First-principles data

r²SCAN + Landauer transport run on carbon interstitial in the asymmetric 61.9° (1 -5 5)/(-7 -1 1) coincidence boundary (Σ17) of bcc molybdenum, site ranked 48 of 64 from the most stable by a learned potential, 0.71 solute atoms per nm² (remark: this method missed its lab check on pure metals' clean boundaries) finished: specific resistance added to the clean boundary's = 0.057 fΩ m², specific resistance = 1.01 fΩ m², mean electron reflection probability (incident from the (1 -5 5) grain) = 53.5 %, mean electron reflection probability (incident from the (-7 -1 1) grain) = 56.1 %, Landauer conductance per area = 0.5434 ×10¹⁵ S/m²
r²SCAN molecular dynamics run on Br-terminated Si(100)-(2×1) (one Br per dimer atom), one impact of a neutral 15 eV Ar atom, incident along the normal, aimed at a point 0.1 Å from the middle of the widest gap between the top atoms, on a line that passes 1.90 Å from Si 1.2 Å below the top and 0.15 Å from Si 2.5 Å below the top, slab at 0 K, depths below the host's highest atom, negative above it (remark: the total energy wasn't well conserved; one trajectory, not a mean) finished: gain in potential energy (at 1.3 fs) = -0.04 eV, gain in potential energy (at 8.9 fs) = 0.01 eV, gain in potential energy (at 16.6 fs) = 0.33 eV, gain in potential energy (at 24.4 fs) = 1.22 eV, gain in potential energy (at 32.5 fs) = 2.25 eV, gain in potential energy (at 40.8 fs) = 2.20 eV
PBE0-D3(BJ)//ωB97X-D3(BJ) run on reaction SnClI3(g) → SnI3(g) + Cl(g) (remark: not checked against measurements) finished: bond dissociation energy at 0 K = 3.32 eV
harmonic transition-state theory on rev-vdW-DF2 run on reaction HMe-amd* → Me-amd* + H* on Cu(111), HMe-amd: N,N'-dimethylacetamidine, Me-amd: N,N'-dimethylacetamidinate (remark: this method missed its lab check on barriers) finished: log10 of the forward rate constant in s⁻¹ (200 °C) = 5.7, log10 of the forward rate constant in s⁻¹ (300 °C) = 6.9, log10 of the forward rate constant in s⁻¹ (400 °C) = 7.7, log10 of the backward rate constant in s⁻¹ (300 °C, per site at unit coverages) = 6.5, log10 of the reaction probability per collision from the gas (300 °C) = -2.2